Calculated properties

product complex of the gas-phase protolysis Ti(N(CH3)2)3Cp + N2H4 → Ti(N(CH3)2)2(NH2NH)Cp + HN(CH3)2, in the singlet electronic state / ωB97X-D3(BJ) / r(H–N) for the bond made in the reaction: 1.02 Å / H-N Mayer bond order (bond formed by the reaction): 0.94
gaseous Co(acac)(C4H6), name: (acetylacetonato)(butadiene)cobalt / G0W0@ωB97X-D3(BJ)//ωB97X-D3(BJ) (remark: not checked against measurements; spin-contaminated) / ionisation energy of occupied level 37, counted from the highest, degenerate levels grouped: 20.6 eV / ionisation energy of occupied level 38, counted from the highest, degenerate levels grouped: 22.4 eV / ionisation energy of occupied level 39, counted from the highest, degenerate levels grouped: 23.2 eV / ionisation energy of occupied level 40, counted from the highest, degenerate levels grouped: 23.7 eV / ionisation energy of occupied level 41, counted from the highest, degenerate levels grouped: 24.4 eV / ionisation energy of occupied level 42, counted from the highest, degenerate levels grouped: 25.8 eV
one additional F atom incorporated in an amorphous Ta50C25N25 matrix, averaged over cells / r²SCAN on a learned potential's geometries (remark: an unconverged hop may be higher; a learned potential made the glass) / mean hop length along the easiest endless path: 1.3 Å
Hf diffusion in bulk Rh / PBEsol (remark: the same calculation in r2SCAN missed its lab check) / E_m of the substitutional Hf–Rh vacancy pair: 1.96 eV
non-crystalline In2O3, In atom (bonded to 6 O; 2.74 Å from the defect) at interstitial H (charge +1; as a hydroxyl; nearest metals In at 2.6 Å, In at 2.7 Å, In at 3.1 Å, In at 3.3 Å and In at 3.4 Å) / LAK on r²SCAN geometries (remark: such values missed their lab check, which had only other elements; a learned potential made the glass; includes a lasting rearrangement of the glass) / ¹¹⁵In quadrupolar coupling constant C_Q: -264 MHz
homogeneous gas-phase ligand metathesis PtF6 + SiH3N(CH3)2 → Pt(N(CH3)2)F5 + SiH3F / ωB97X-D3(BJ) / relative entropy of the step-2-of-2 transition state with respect to the separated reactants at 298 K and 1 bar, triplet pathway: -127.3 J/(mol K) / zero-point part of the transition-state enthalpy, triplet route, step 2 of 2, relative to infinitely separated reactants: -7.7 kJ/mol
cobalt (space group Fm-3m), tensile axis ∥ [100], all other σ_ij = 0 / PBEsol / minimum acoustic wave modulus ρv_min² (10% strain in tension): 13.2 GPa / minimum acoustic wave modulus ρv_min² (12.5% strain in tension): 4.0 GPa
rutile-TiO2(110), adsorbate-free, reaction AlMe3 → AlMe2* + Me* (dissociative adsorption), 1.15 nm² supercell / rev-vdW-DF2//r²SCAN+rVV10 (remark: r2SCAN+rVV10 missed its lab check on barriers; a barrierless path may exist; other bonds change too; sensitive to the slab's thickness) / energy barrier of the reverse step: 0.31 eV
glassy LaAlO3, reaction Al-O + HF → Al-F + H-O of one molecule with one Al-O bond, at one 1.76 Å bond selected for low product energy, attacked Al coordinated by 4 O, leaving O by 2 Al and 1 La, its other bonds at 95° and 121° to the breaking bond / r²SCAN+rVV10 (remark: a learned potential made the glass; other bonds change too; the molecule falls apart with no barrier; the attacked bond doesn't fully break) / ZPE-corrected minus uncorrected reaction energy (both measured from the free gas and the empty glass): 0.09 eV
clean La2O3(0001) (hexagonal polymorph), etch step *La + *OH + HBr(g) → *La-Br + H2O(g) (HBr turning OH into H2O; once the site has reacted with 1 HBr), cell area 1.20 nm² / r²SCAN+rVV10 / E_HOMO − E_vac of the slab before reaction: -6.19 eV / energy of the lowest unoccupied state of the initial slab, referenced to vacuum: -1.93 eV / vacuum-aligned highest occupied level of the product slab, free of gaseous products: -6.49 eV / position of the slab's lowest empty electronic level after the step and loss of any gaseous product (vacuum level set to zero): -2.42 eV
initially clean Ge(100)-p(2×2) (asymmetric dimers) with 4.7 Br/nm² added, recoil ejection of Br from the surface, outermost Br atom with 1 Br-Ge bond to the surface, 3.774 eV recoil along the outward surface normal, 1.28 nm² cell, 0 K, single trajectory / r²SCAN molecular dynamics / upward displacement of the Br atom at 17.5 fs: 0.51 Å / upward displacement of the Br atom at 39.27 fs: 1.04 Å / upward displacement of the Br atom at 66.81 fs: 1.56 Å / upward displacement of the Br atom at 101.7 fs: 2.08 Å / upward displacement of the Br atom at 137.7 fs: 2.52 Å
α-cristobalite SiO2(101) slab bearing 4.9 single silanols (≡Si-OH) per square nanometer of surface, band of the Si-O stretch of O bonded to Mg and Si (the higher in wavenumber of 2 such; one mode per cell) at the reacting site before the step Mg-O-H* + HfCl4 → Mg-O-HfCl3* + HCl (earlier: MgCp2 binds at O-H and loses Cp as CpH, then H2O replaces the grafted group's Cp with OH, releasing CpH), 1.6 nm² surface cell / rev-vdW-DF2 (remark: such values missed their lab check in r2SCAN+rVV10; other bonds also changed, which the equation doesn't show) / band position (harmonic approximation): 1071 cm⁻¹
wurtzite aluminum nitride, pair made of a Ca substitutional on Al and a Mg substitutional on Al, charge +1, spin 3/2, about Cs symmetry, nucleus: Al with 4 N at 1.86 to 1.91 Å, 3.91 Å from the atom with the most spin, mean of 2 alike / HSE06 (remark: a state with opposed spins is lower; the ground state is unsure; the isotropic part lacks core polarization) / smallest-magnitude principal component of A(²⁷Al): -8.67 MHz / intermediate-magnitude principal value of the ²⁷Al hyperfine tensor: -9.53 MHz / aluminum-27 A-tensor principal value with the largest magnitude: -9.72 MHz
bare monoclinic HfO2(-111), C atom (in C9H21O3Ti; bonded to H, O and 2 C; one of 3 alike) of the adsorbed product of the step Ti(OiPr)4 → Ti(OiPr)3* + OiPr*, coverage 0.76 per nm² / PBEsol ΔSCF on r²SCAN+rVV10 geometries (remark: its lab check passed, but had no case like this; the product may have lower forms) / E_B(C 1s) (adsorbate-free surface E_vac = 0, calibrated to one experimental line): 291.77 eV
ScF3(100) surface at its five-coordinated site, reaction Sc(dmae)* + 2 F* → Sc vacancy + ScF2(dmae)(g) (dmae = 2-dimethylaminoethoxide) at a top Sc atom (originally bonded to 5 F), 1.62 nm² supercell / rev-vdW-DF2//r²SCAN+rVV10 (remark: not checked against measurements; includes a rearrangement of the surface; the vacancy's form may be peculiar to r2SCAN+rVV10) / desorption energy of the volatile etch product: 5.23 eV
amorphous 3:2:1 indium-gallium-zinc oxide, O atom (bonded to 2 In and 2 Zn at 1.93 to 2.29 Å) (the lower in coupling of 2 such), defect-free quenched configuration #7 / r²SCAN with semicore states (remark: such values missed their lab check; a learned potential made the glass; the sign means little, as η is near 1) / ¹⁷O C_Q: -2.45 MHz
clean Cu(111) surface, intact adsorbed SiMe3(NH2), at a coverage of 1.14/nm² / r²SCAN on r²SCAN+rVV10 geometries / surface work function in the presence of the adsorbate: 3.63 eV
peracetic acid oxidation of the Ge–Ge bond of the Ge model cluster Ge(GeH3)(OH)2–GeH3 in water, extra explicit H2O: 3, etchant: 1 mol/L, reaction type: multistep oxidation / ωB97M-V/SMD//B3LYP-D4 (remark: this method missed its lab check) / electronic energy of TS1 (Ge–O bond formation and H transfer) relative to the separated reactants: 9.4 kJ/mol / electronic energy change on forming the intermediate adduct from the isolated reactants: -36.3 kJ/mol
the aqueous cleavage of the Zr-O bond of Zr(OH)F2-OZr(OH)3 (a cluster model of ZrO2) by HF, 3 further explicit waters, etchant at 1 mol/L, a path on which the metal first binds the new group / ωB97M-V/SMD//B3LYP-D4 (remark: this method missed its lab check; includes the metal's uptake of water; the metal may hold too few waters; forms with a further bridge, which can be much lower, were left out) / ΔE_el(separated reactants → product complex): -167.0 kJ/mol
silicon vacancy near the interface between SiO2 and Si0.75Ge0.25(110) strained to the Si lattice, 0.8 Å from interface 2 on the Si0.75Ge0.25 side, at a site with 1 O and 3 Si nearest neighbours / HSE06 (remark: one site in one model; one charge is only metastable; includes a wider rearrangement of the stack; its rebonding leaves an atom further out short of a bond; not converged with the cell's size; this method missed its lab check) / thermodynamic charge-state transition energy (+2/0) measured from the valence band top of amorphous SiO2: 3.19 eV / trap depth below the conduction band of amorphous SiO2, +2/0 transition: 4.28 eV / E(+1/0) − E_V, with E_V of Si0.75Ge0.25: -0.94 eV / thermodynamic transition level (+1/0), energy below the conduction band edge of Si0.75Ge0.25: 1.84 eV / thermodynamic charge-state transition energy (+1/0) measured from the valence band top of amorphous SiO2: 2.93 eV / trap depth below the conduction band of amorphous SiO2, +1/0 transition: 4.55 eV
the gas-phase dissociative ionization e⁻ + Co(CO)2(NO)(py) → Co(CO)(NO)(py)⁺ + CO + 2 e⁻, py: pyridine / r²SCAN-D4//ωB97X-D3(BJ) (remark: not checked against measurements) / reaction threshold energy from thermochemistry at 0 K: 8.38 eV
bixbyite yttrium oxide, pair made of a Ge substitutional on Y and an O self-interstitial, ground-state structure at each charge state q / HSE06 (remark: the supercell may bias an open shell's anisotropy; not checked against measurements) / lowest eigenvalue of the elastic dipole tensor in charge state +2, with the Fermi level at the VBM (positive for lattice expansion): -5.2 eV / middle of the three eigenvalues of the elastic dipole P, charge state q = +2, Fermi level pinned at the VBM, P > 0 for expansion: -4.1 eV / maximum principal elastic dipole, charge +2, E_F − E_VBM = 0 (positive for expansion): 2.3 eV
third intermediate in the aqueous cleavage of the Si-Si bond of SiF3-SiH3 (a cluster model of silicon) by F⁻ with NH4⁺, 3 further explicit waters, etchant at 1 mol/L, its parts already together, associative path; at this point: with the bond broken and a new group on the center / ωB97M-V/SMD//B3LYP-D4 / IAO charge on the central Si atom: 2.08 e / IAO partial charge of the leaving silicon atom: -0.24 e / Si-O WBO (newly formed bond): 0.59
cubic diamond (carbon), substitutional Rh, in the q = +1 charge state / HSE06 (partly with r²SCAN force constants) + T-matrix (remark: not checked against measurements; from a small supercell, whose images affect the defect strongly) / first (lowest) phonon-scattering resonance frequency, from phase shifts, whether sharp or broad: 6.1 THz